When a shorted PbZr0.5Ti0.5O3-based FeCAP (P4mm phase, (001) orientation) with Cu(001) electrodes (16 cation planes thick, ending in (Zr,Ti)O2 below and PbO above, ordered alloy, fcc Cu strained to fit the film, single domain, polarized toward the top interface) is calculated with r²SCAN+rVV10 (remark: not checked against measurements), the out-of-plane polarization at the film center normalized to the bulk value is 97 %. We ran r²SCAN+rVV10 on a parallel-plate capacitor of wurtzite-type Al0.67Sc0.33N(0001) with both Mo(110) plates grounded (8 cation planes thick, ordered alloy with zigzag chains of the rarer cation, bcc Mo strained to fit the film, abrupt single-domain model, with Ru in place of the metal of the electrode's first plane at its top interface, polarized away from the top interface) (remark: not checked against measurements; an electrode reconstructed) and found that its out-of-plane polarization at the film center normalized to the bulk value is 99 %. We ran r²SCAN+rVV10 on a shorted Hf0.5Zr0.5O2 FeCAP (Pca21 phase, (001) orientation) with RuAl(110) on both sides (8 cation layers, ordered alloy, CsCl-structure RuAl lattice-matched to the film, abrupt monodomain, P measured from cubic fluorite, top interface with an extra 1/2 N per outermost cation, polarization directed toward the top interface) (remark: not checked against measurements) and found that its out-of-plane polarization at the film center normalized to the bulk value is 96 %. We ran r²SCAN+rVV10 on a shorted capacitor of tetragonal (P4mm) BaTiO3 (001) on SrO-ended SrRuO3(001) and under Pd(001) (17 cation planes thick, ending in TiO2, cubic perovskite SrRuO3 and fcc Pd strained to fit the film, abrupt single-domain model, polarized away from the top interface) (remark: not checked against measurements; a band edge is near the Fermi level in r2SCAN+rVV10, so carriers may spill into the film) and found that its out-of-plane polarization at the film center normalized to the bulk value is 91 %. When a shorted capacitor of polar (Pca21) ZrO2 (001) between Mo(110) electrodes (8 cation planes thick, bcc Mo strained to fit the film, abrupt single-domain model, polarization counted from cubic fluorite, with 1/2 O removed and 1/2 N added for each outermost cation at its top interface, polarized away from the top interface) is calculated with r²SCAN+rVV10 (remark: not checked against measurements), the out-of-plane polarization at the film center normalized to the bulk value is 101 %. When a polar o-phase (Pca21) Hf0.5Zr0.5O2 (111) layer between two grounded Pt (111) contacts (6 cation planes thick, ordered alloy, fcc Pt strained to fit the film, abrupt single-domain model, polarization counted from cubic fluorite, with La in place of all the outermost cations and 1/2 O removed for each outermost cation at its top interface, polarized toward the top interface) is calculated with r²SCAN+rVV10 (remark: not checked against measurements; an electrode reconstructed), the out-of-plane polarization at the film center normalized to the bulk value is 119 %.